Calculated properties

formula & symmetry & system & functional & density of states within about 0.2 eV of the Fermi level [states/eV per atom] & energy relative to the unstrained cell [meV/atom] & uniaxial stress, positive in tension [GPa] \\
\hline
ordered Zr0.75Ti0.25Si & Pm & -1% [010] uniaxial strain & r2SCAN & 0.265 & 1.146 & -2.074 \\
HfWO4 & P4/mmm & +1.5% [001] uniaxial strain & PBEsol & 0.778 & 3.504 & 7.173 \\